Compound; Space group; System; Functional; Remark; Result
haydeeite (MgH₆Cu₃O₆Cl₂); -; neutral Clᵢ, 36 atoms/cell; WC; -; "total magnetization of the cell 5 μB; maximum atom-resolved spin moment 0.513 μB"
Ca₃HfTi₂Ir₃Ga₃; Imm2, orthorhombic; -; TM; doubtful: it includes the strain energy of another functional's geometry; E_mix (ref. CaTiIrGa and CaHfIrGa, both F4̄3m) -0.459 meV per atom